First-principles data

When unstrained In2S3 (β, I41/amd) is measured, the band gap is 2.1 eV (indirect). Within optB88-vdW, rhombohedral In₂S₃ (R-3m, #166) (lattice fixed to that of Sb₂S₃) is found to have a calculated band gap of 0.57 eV.
Within PET-OMat-S (machine-learned potential), TaCoNiAl (P4mm) is found to have a shear modulus (Hill average) of 83.98 GPa, a Young's modulus (Hill average) of 219.1 GPa, an elastic constant C11 of 275.0 GPa, an elastic constant C12 of 146.6 GPa, an elastic constant C13 of 144.2 GPa and an elastic constant C33 of 264.1 GPa.
Within MACE-MPA-0 (machine-learned potential), tetragonal Pt₂AlCu₉ (P4/mmm, #123) is found to have a shear modulus (Hill average) of 50.19 GPa, a Young's modulus (Hill average) of 135.0 GPa, an elastic constant C11 of 183.9 GPa, an elastic constant C12 of 123.0 GPa, an elastic constant C13 of 131.8 GPa and an elastic constant C33 of 163.4 GPa.
Within DFT-LDA, a freestanding sheet of HfZrS₄ (+3.6% uniaxial strain along the shortest lattice vector, other dimensions fixed) is found to have an ionization energy of 6.62 eV.
tetragonal Hf₂TiN₃ (I4/mmm, #139) was studied in GGA-PBE, where its volume equals 11.2 Å³ per atom.
Within PET-OMat-S (machine-learned potential), TaNb2W3 (C2/m) is found to have a bulk modulus of 227 GPa.
orthorhombic NbRu₂IrO₈ (Imm2, #44) was studied in r²SCAN+D3(BJ)-ATM, where its calculated band gap equals 0.00 eV.
1T-HfSe₂ was studied in r²SCAN+rVV10, where its volume equals 25.2 Å³ per atom.
Measurements on CrSb (P63/mmc) find an ordered moment of 2.7 μB (hexagonal, for Cr, neutron diffraction). Within r²SCAN, NiAs-type CrSb (P6₃/mmc, #194) is found to have a density of states within about 0.2 eV of the Fermi level of 0.395 states/eV per atom, a mean Fermi velocity of 5.432 10⁵ m/s, a spin polarisation near the Fermi level of 52.40 % and a largest spin moment on one atom of 3.219 μB.
WSnS4 (Imma) (+0.5% uniaxial strain along [010]) was studied in PET-OMat-S (machine-learned potential), where its energy relative to the unstrained cell equals 0.086 meV/atom and its uniaxial stress, positive in tension equals 0.264 GPa.
zircon LuVO₄ (uniaxial [001] strain of +3%) was studied in GGA-PBE, where its electron effective mass equals 1.18 electron masses.
Within GGA-PBEsol, ScTaO4 (Cmc21) (at 5 GPa) (remark: doubtful) is found to have an electron effective mass of 1.91 electron masses.
Within GGA-PBEsol, hexagonal WMo₃C₄ (P6₃/mmc, #194) is found to have a density of states within about 0.4 eV of the Fermi level of 0.332 states/eV per atom.
orthorhombic ZrTiSiGe (Pmmm, #47) (uniaxial [001] strain of +3%) was studied in SCAN, where its density of states within about 0.2 eV of the Fermi level equals 0.424 states/eV per atom and its mean Fermi velocity equals 4.141 10⁵ m/s.
Experimentally, VCl2 (P-3m1) has a bulk modulus of 22.5 GPa. Within DFT-LDA, VCl2 (C2/m) is found to have a bulk modulus of 35 GPa.
Within r²SCAN, orthorhombic HfTi₂VSi₄ (Pmm2, #25) (pressurized to 8 GPa) is found to have a longest distance from Ti to its first shell of neighbours of 3.160 Å and a change in volume of -5.383 %.
monoclinic Ti₄W₃IrSi₈ (Pm, #6) (pressurized to 12 GPa) was studied in GGA-PBEsol, where its density of states within about 0.4 eV of the Fermi level equals 0.588 states/eV per atom.
TiTaCN (R3m) was studied in revTPSS, where its density of states within about 0.2 eV of the Fermi level equals 0.329 states/eV per atom and its mean Fermi velocity equals 6.780 10⁵ m/s.
Within GGA-PBEsol, rhombohedral Y₃Sc₄N₇ (R-3m, #166) (R-3m site ordering, fraction of unlike pairs = 14%) is found to have a volume of 12.5 Å³ per atom.
orthorhombic YVCoAg (Amm2, #38) was studied in r²SCAN, where its density of states within about 0.2 eV of the Fermi level equals 0.589 states/eV per atom and its mean Fermi velocity equals 2.155 10⁵ m/s.
Within GGA-PBEsol, orthorhombic TiNbSi₄ (F222, #22) is found to have a volume of 14.1 Å³ per atom.
Within rev-vdW-DF2, trigonal SnHfS₄ (P-3m1, #164) is found to have an electron effective mass of 0.45 electron masses.
Within GGA-PBE, NbMn2Al (Fm-3m) (spins ferromagnetic) is found to have a formation energy of -0.28 eV per atom.
WSe3 (P-421m) was studied in revPBE, where its formation energy equals -0.02 eV per atom.